First-principles data

| Crystal | Symmetry | Theory | Magnetization M [μ_B/atom] |
|---|---|---|---|
| ZnMo2O7 | R-3 | r2SCAN meta-GGA | 0.0 |
| B2 Li3 Ni1 Pd12 | Cm, monoclinic | r2SCAN meta-GGA | 0.1 |
| C1 Cr1 Ta1 | P4/nmm, tetragonal | r2SCAN meta-GGA | 0.0 |
| Sc2Ga3N5 | Cmc21 | r2SCAN meta-GGA | 0.0 |
| Co1 F1 Mn8 Ni6 O23 | P1, triclinic | HSE06 hybrid DFT | 0.2 |
| BiPaPuO6 | C2/m | HSE06 hybrid DFT | 0.0 |
| Ge1 O2 | I-42d, tetragonal | r2SCAN meta-GGA | 0.0 |
| La2 O12 Re4 Sr1 | Pm, monoclinic | r2SCANh | 0.0 |
| Ba1 Gd1 O1 | I4/mmm, tetragonal | r2SCAN meta-GGA | 0.1 |
| S5 Y3 | P21/m, monoclinic | r2SCAN+rVV10 | 0.0 |
| IrAg | R-3m | r2SCAN meta-GGA | 0.3 |
| F2 Rh1 | P21/c, monoclinic | r2SCAN meta-GGA | 0.0 |
| AuInMoS4 | Pca21 | r2SCAN+rVV10 | 0.0 |
| O4 Sb1 V1 | I41md, tetragonal | r2SCAN+U | 0.3 |
| Hg1 Se4 Zn3 | I-42m, tetragonal | r2SCAN+rVV10 | 0.0 |
| Be4 C1 Ca1 N2 | Amm2, orthorhombic | r2SCAN meta-GGA | 0.0 |